Hf2TiSnO8 (P-42m) was studied in DFT-PBE, where its volume equals 11.0 Å³/atom.
trigonal Co7MgO8 (P3m1) was studied in DFT-PBE (remark: not the ground state), where its lattice constant a equals 3.238 Å, its lattice constant c equals 20.86 Å, its density equals 4.951 g/cm³, its mean distance to the nearest neighbour equals 1.967 Å, its shortest distance from Co to its first shell of neighbours equals 1.959 Å and its longest distance from Co to its first shell of neighbours equals 2.000 Å.
3C-germanium carbide was studied in DFT-PBE, where its lattice constant a equals 4.606 Å, its density equals 5.755 g/cm³ and its mean distance to the nearest neighbour equals 1.994 Å.
Within HSE06@PBE, tetragonal HgSeTe2Zn2 (I-4m2) is found to have a computed band gap of 0.83 eV.
Within SevenNet-l3i5 (machine-learned potential), cubic Cd3OSi (Pm-3m) is found to have a lowest optical phonon at the zone centre (negative if imaginary) of -79.91 cm⁻¹.
Within DFT-r2SCAN, tetragonal N2ScY (P4/mmm) (remark: doubtful) is found to have a mean electron mass of 0.23 m_e.
hcp iridium (P63/mmc) was studied in DFT-PBEsol, where its density of states within about 0.2 eV of the Fermi level equals 1.159 states/eV per atom and its mean Fermi velocity equals 5.487 10⁵ m/s.
Within MACE-MPA-0 (machine-learned potential), rhombohedral Ta3Ti (R-3m) is found to have a volume of 17.8 Å³/atom.
Within DFT-PBE, monoclinic ordered PbS0.375Se0.625 (C2/m) is found to have an energy of formation of -0.55 eV/atom.
cubic C5Ge3 (P-43m) was studied in DFT-PBE, where its bulk modulus equals 207 GPa.
Within rigid-ion Morse (force field), monoclinic GeO12SnTi4 (C2) (remark: doubtful; without LO-TO splitting) is found to have a top optical phonon of 979 cm-1.
rhombohedral Ga2In2PSb3 (R3m) was studied in revPBE, where its energy of formation equals -0.18 eV/atom.